Simulation summary

PBEsol predicts that Ti2In3 (No. 83) has a heat of formation of -0.18 eV/atom.

PBEsol gives a film, in (010) orientation, of SrSn2Se3 (about 11 Å thick (on the ordered crystal's own axes)) a cell parameter a of 4.018 angstrom, a b-axis length of 7.404 angstrom, a mean nearest-neighbour distance of 2.838 angstrom and a thickness excluding van der Waals radii of 9.519 angstrom.

PBEsol gives a neutral In vacancy (site 1 of 2) in Pt12PdIn3 (P4/mmm) (32-atom cell, from the pure elements) a defect formation enthalpy ΔHf of 2.89 eV.

HSE06 predicts that Cs2AgIrCl6(110) surface (No. 225) (14.2 Å film) has a surface energy per unit area of 0.21 J/m2.

PBEsol predicts that a neutral vacancy on the Ga sublattice (site 4 of 6) in Ga6P3AsSb2 (No. 156) (36-atom cell) (remark: doubtful) has a total magnetic moment per cell of 0.998 μ_B.

r2SCAN gives Co5Ga6(001) surface (No. 71) (6.0 Å film) a mean nearest-neighbour distance of 2.410 angstrom, a distance between the top and bottom atomic planes of the slab of 4.299 angstrom and a shortest interatomic contact of 2.365 angstrom.

HSE06 predicts that InGa3AlSb5(010) surface (No. 8) (6.6 Å film) has a surface energy per unit area of 0.55 J/m2.

PBEsol gives a film, in (11-20) orientation, of PtNiO2 (about 7 Å thick (on the ordered crystal's own axes)) (remark: not the ground state) an electron work function of 4.78 eV.

HSE06 gives Ta4Mn6NiAu (No. 164) a DOS within ~0.4 eV of EF of 0.547 states/eV per atom and an excess enthalpy over a mechanical mixture of P63/mmc Ta2Mn3Au and P63/mmc Ta2Mn3Ni of 4.580 meV per atom.

LDA predicts that a neutral B vacancy (site 2 of 2) in Al2BP3 (Cm) (72-atom cell) has a calculated largest Eg near the Fermi energy of 0.715 eV and a calculated energy separation between the highest filled and lowest empty states of 0.000 eV.

r2SCAN gives Pb on the In site (site 2 of 3) in MgZr2In5 (No. 55) (1 in 20) a substitution energy E_sub of 0.84 eV.

r2SCAN gives Zr substituting for Y (8-fold site) in Y5Ge3 (P63/mcm) (1 in 20) a cell parameter a of 8.478 angstrom, a cell length c of 6.390 angstrom, a mean distance between the dopant and its 8 nearest neighbours of 3.033 angstrom and a volume change per atom of -1.248 %.

r2SCAN predicts that Cr8Ru (No. 139) has a bulk modulus B of 283 GPa.

r2SCAN predicts that Ge on the Sb site in Sc4CuC2Sb (No. 187) (1 in 4) (remark: doubtful: the cells may differ in a second way, such as a distortion that only some of them made, so their differences needn't come from the stated change) has a mean distance between the dopant and its 12 nearest neighbours of 3.205 angstrom.

PBEsol predicts that vanadium on the Nb site (site 2 of 2) in NbIr (No. 51) (1 in 12) has a DOS within ~0.4 eV of EF of 0.866 states/eV per atom.

rev-vdW-DF2 predicts that Hf substituting for Y (5-fold site) in Y4C5 (Pbam) (1 in 16) (remark: doubtful: the cells may differ in a second way, such as a distortion that only some of them made, so their differences needn't come from the stated change) has a DOS within ~0.4 eV of EF of 0.309 states/eV per atom.

r2SCAN+rVV10 predicts that Co4NiCu2(11-20) surface (No. 160) (4.9 Å film) (remark: doubtful: it includes the strain energy of another functional's geometry) has a surface energy per unit area of 2.63 J/m2.

r2SCAN predicts that a film, in (0001) orientation, of TaAlSi (about 11 Å thick) has a calculated energy band gap of 0.00 eV.

r2SCAN-L gives LaZn3Al (I4mm) a calculated energy band gap of 0.00 eV.

HSE06 predicts that a neutral Cu vacancy (site 3 of 4) in Cu8In3Sn (P3m1) (36-atom cell, from the pure elements) (remark: doubtful: it includes the strain energy of another functional's geometry) has a defect formation enthalpy ΔHf of 0.71 eV.

LDA predicts that NaAg2AsO4(100) surface (No. 121) (9.9 Å film) (remark: doubtful: it includes the strain energy of another functional's geometry) has a surface energy per unit area of 0.73 J/m2.

In the lab, undoped ZrO2 (tetragonal, P42/nmc) shows a band gap of 5.8 eV. TM gives Au substituting for Zr in ZrO2 (P42/nmc) (1 in 16) (remark: doubtful) a calculated largest Eg near the Fermi energy of 1.541 eV.

PBEsol predicts that Cd on the Ga site (site 1 of 3) in Au4Ga3Sn3 (No. 156) (16.7% Cd) has a DOS within ~0.4 eV of EF of 0.350 states/eV per atom.

r2SCAN predicts that Fe3Ni4Ga (No. 139) has a DOS within ~0.4 eV of EF of 0.592 states/eV per atom, a spin polarisation in the vicinity of the Fermi level of -48.61 % and a maximum spin magnetic moment on a single atom of 3.034 μ_B.